Simulation summary

## Cd₅S₂Te₄Zn (#8)
PET-OMat-S (machine-learned potential) results
V/N: 31.5 A^3/atom

## CeO₄W (#15)
DFT-HSE06 results
remark: doubtful
calculated Eg: 0.98 eV